First-principles data

Formula	Case	Functional	Remark	Result
Li-Si co-doped wurtzite AlN with 12.5% Li and 25% Si on the cation sites	zero stress, one Al30Si12Li6N48 special quasirandom structure (SQS), single-domain	DFT-PBEsol	not checked against measurements	piezoelectric tensor component e33 1.69 C/m²; piezoelectric tensor component e31 -0.58 C/m²; piezoelectric tensor component e15 -0.29 C/m²; substrate-clamped piezoelectric coefficient (e31,f) -1.10 C/m²
a-InGaZnO (In:Ga:Zn = 5:1:6)	Zn atom (bonded to 5 O; 3.77 Å from the defect) at an O vacancy holding one H (charge -1; as H on metal; the missing O was bonded to 1 In, 1 Ga and 2 Zn; nearest metals Zn at 2.0 Å, In at 2.1 Å, Zn at 2.3 Å, Ga at 2.4 Å and Zn at 2.9 Å)	DFT-r2SCAN	such values missed their lab check; a learned potential made the glass; it may ionize in a larger cell; metals trap two of the electrons, and in HSE06 such forms are almost never as stable as charge +1; the sign means little, as η is near 1	electric quadrupole interaction constant C_Q(⁶⁷Zn) -23.0 MHz; η (EFG) 0.98